According to PET-OMat-S (machine-learned potential), HfRh2AsP in P-3m1 (2 + 2 superlattice) has a G_Hill of 52.70 GPa, a Young's modulus (Voigt–Reuss–Hill average) of 142.4 GPa, a stiffness matrix element C11 of 215.7 GPa, a stiffness matrix element C12 of 129.4 GPa, a stiffness matrix element C13 of 131.3 GPa and a stiffness matrix element C33 of 220.4 GPa.

At the MACE-MPA-0 (machine-learned potential) level, Zr8FeNiCo2 in P422 (1 + 1 superlattice) shows a G_Hill of 25.17 GPa, a Young's modulus (Voigt–Reuss–Hill average) of 70.54 GPa, a Poisson's ratio (Hill) of 0.401, a v_L (polycrystal) of 4.614 km/s, an isotropic aggregate V_S of 1.873 km/s and a Debye characteristic temperature from elastic data of 238.5 K.

At the PET-OMAD-S (machine-learned potential) level, HfCu in P4/nmm shows a G_Hill of 53.71 GPa, a Young's modulus (Voigt–Reuss–Hill average) of 140.8 GPa, a stiffness matrix element C11 of 165.4 GPa, a stiffness matrix element C12 of 102.5 GPa, a stiffness matrix element C13 of 99.73 GPa and a stiffness matrix element C33 of 184.7 GPa.

At the PET-OMAD-S (machine-learned potential) level, Pb2CdSe3 in Immm shows a G_Hill of 20.47 GPa, a Young's modulus (Voigt–Reuss–Hill average) of 54.35 GPa, a highest zone-center phonon frequency of the computed cell of 139.2 cm-1, a Poisson's ratio (Hill) of 0.328, a v_L (polycrystal) of 3.154 km/s and an isotropic aggregate V_S of 1.596 km/s.

According to DFT-LDA, indium mononitride (InN) in F-43m has a G_Hill of 55.06 GPa, a Young's modulus (Voigt–Reuss–Hill average) of 146.8 GPa, a stiffness matrix element C11 of 185.5 GPa, a stiffness matrix element C12 of 127.5 GPa, a stiffness matrix element C44 of 84.48 GPa and a Poisson's ratio (Hill) of 0.333.

According to PET-MAD-S 1.6 (machine-learned potential), La2Y2GePTe2 in Cmmm (1 + 1 superlattice) has a G_Hill of 35.74 GPa, a Young's modulus (Voigt–Reuss–Hill average) of 89.31 GPa, a highest zone-center phonon frequency of the computed cell of 231.9 cm-1, a Poisson's ratio (Hill) of 0.249, a v_L (polycrystal) of 4.327 km/s and an isotropic aggregate V_S of 2.501 km/s.

At the SevenNet-0 (machine-learned potential) level, YBiO3 in P3m1 (1 + 1 superlattice) shows a G_Hill of 33.60 GPa, a Young's modulus (Voigt–Reuss–Hill average) of 91.39 GPa, a highest zone-center phonon frequency of the computed cell of 470.7 cm-1, a Poisson's ratio (Hill) of 0.360, a v_L (polycrystal) of 4.457 km/s and an isotropic aggregate V_S of 2.085 km/s.

At the MACE-MPA-0 (machine-learned potential) level, Mo2Fe3Co2Ni3 in Pm (1 + 1 superlattice) shows a G_Hill of 79.22 GPa, a Young's modulus (Voigt–Reuss–Hill average) of 208.6 GPa, a Poisson's ratio (Hill) of 0.317, a v_L (polycrystal) of 5.682 km/s, an isotropic aggregate V_S of 2.944 km/s and a Debye characteristic temperature from elastic data of 430.1 K.

At the SevenNet-l3i5 (machine-learned potential) level, TaNb2In in P2/m (1 + 1 superlattice) shows a G_Hill of 32.20 GPa, a Young's modulus (Voigt–Reuss–Hill average) of 90.41 GPa, a Poisson's ratio (Hill) of 0.404, a v_L (polycrystal) of 4.414 km/s, an isotropic aggregate V_S of 1.772 km/s and a Debye characteristic temperature from elastic data of 222.0 K.

At the PET-OMAD-S (machine-learned potential) level, AgAuIn4 in P-6m2 (1 + 1 superlattice) shows a G_Hill of 12.38 GPa, a Young's modulus (Voigt–Reuss–Hill average) of 34.61 GPa, a highest zone-center phonon frequency of the computed cell of 156.7 cm-1, a Poisson's ratio (Hill) of 0.398, a v_L (polycrystal) of 2.771 km/s and an isotropic aggregate V_S of 1.139 km/s.

At the PET-OMat-S (machine-learned potential) level, Mg5Cd5Y2 in Pmma (2 + 2 superlattice) shows a G_Hill of 16.41 GPa, a Young's modulus (Voigt–Reuss–Hill average) of 43.51 GPa, a Poisson's ratio (Hill) of 0.326, a v_L (polycrystal) of 3.559 km/s, an isotropic aggregate V_S of 1.810 km/s and a Debye characteristic temperature from elastic data of 210.0 K.

In the lab, SiC (phase not stated) shows a shear modulus of 170 GPa (polycrystal, 298 K). In the lab, SiC (α (mainly 6H), P63mc) shows a Young's modulus of 410 GPa (ceramic, 99.3% dense, sintered with 3700 ppm B, minor graphite). At the DFT (PBEsol) level, wurtzite carborundum shows a G_Hill of 184.6 GPa, a Young's modulus (Voigt–Reuss–Hill average) of 433.7 GPa, a stiffness matrix element C11 of 503.5 GPa, a stiffness matrix element C12 of 110.3 GPa, a stiffness matrix element C13 of 56.36 GPa and a stiffness matrix element C33 of 545.2 GPa.